Simulation summary

We ran PBE+U on CoNiF$_4$ (I4/mcm) and found that its unit-cell parameter a is 5.077 angstrom and its unit-cell parameter c is 10.08 angstrom.

We ran PET-OMat-S+D3(BJ) (machine-learned potential) on GaTaCl8 (P2) and found that its V/N is 28.2 Å^3/atom.

We ran GW (G0W0@PBE) on ZnTe (F-43m) and found that its computed minimum direct band gap is 2.298 eV. In experiments on it, the band gap is 2.26 eV (cubic, 300 K).

When 2H-silicon carbide (input structure: wurtzite (B4)) is calculated with LDA (remark: doubtful: it includes the strain energy of another functional's geometry), the relative energy E$_{rel}$ (reference: P3m1 structure) is 4.62 meV per atom.

When CuScF4 (Cmmm) (at 1 GPa) is calculated with PBEsol, the unit-cell parameter a is 6.698 angstrom, the unit-cell edge length b is 7.293 angstrom, the unit-cell parameter c is 3.226 angstrom, the calculated density is 3.887 g/cc, the ⟨d$_{NN}$⟩ is 2.029 angstrom and the mean bond length between the Sc site and its 6 nearest neighbours is 2.032 angstrom.

We ran LAK on Al$_5$BN$_6$ (P3m1) and found that its formation enthalpy is -1.39 eV per atom.

We ran PBEsol on SrCaCd$_4$Sb$_4$ (P$\bar{3}$m1) (-1% (0001) biaxial strain) and found that its strain perpendicular to the (0001) plane is 0.769 %.

When antiperovskite Fe3GaN (Pm-3m) (no spin) is calculated with PBEsol (remark: doubtful: the average over energy may be far from the value at the Fermi level itself, and can even change the other way), the DOS within ~0.4 eV of E$_F$ is 1.201 states/eV per atom.

We ran PET-OMAD-S (machine-learned potential) on Ti$_2$VC$_3$ (Immm) (+0.5% (100) biaxial strain) and found that its ΔE vs. the undeformed cell is 0.693 meV per atom and its half-trace of the in-plane stress tensor (compression negative) is 2.405 GPa.

When V$_6$PbO$_{15}$ (Cm) is calculated with PBE+U, the unit-cell parameter a is 15.71 angstrom, the unit-cell edge length b is 3.735 angstrom, the unit-cell parameter c is 10.39 angstrom and the β (conventional cell) is 110.8 degrees.

When YNbCS (R3m) (at 6 GPa) is calculated with PBE, the DOS within ~0.2 eV of E$_F$ is 0.271 states/eV per atom and the average v$_F$ is 3.359 10⁵ m/s.

We ran MACE-MPA-0 (machine-learned potential) on a 2D sheet of LiCuBr$_2$ (uniaxial strain ε$_{yy}$ = -1%, y in-plane and ⊥ shortest lattice vector) and found that its ΔE vs. the undeformed cell is 0.243 meV per atom and its uniaxial stress (tension positive) is -0.174 N/m.